* Y₇ScO₁₂ [Pm]: HSE formation energy per atom -3.59 eV/atom